Calculated properties

formula; space group; theory; density of states within about 0.2 eV of the Fermi energy [states/eV per atom]
MoWSi4; Cmmm; optB86b-vdW; 0.085